Simulation summary

## orthorhombic InV2O5 (Cmcm)
r²SCAN results
remark: the magnetic order is undecided
magnetic moment: 0.38 μB/atom